Simulation summary

The reaction TiCl4 → TiCl3* + Cl* (dissociative adsorption) on unpassivated TiN(100) surface (1.16 nm² cell) was studied in r2SCAN+rVV10 (remark: a structure isn't fully relaxed), where its d(Ti–Cl) at the TS (bond cleaved) equals 3.87 Å and its lower bound on ν_imag at the transition state equals 73 cm⁻¹.